Formula  Symmetry  Functional  Density of states at the Fermi energy including spin-orbit interaction [per eV per atom]
tetragonal YPt9Sn2  #123  r2SCAN meta-GGA  0.42
hexagonal PtAg15  #187  r2SCAN meta-GGA  0.29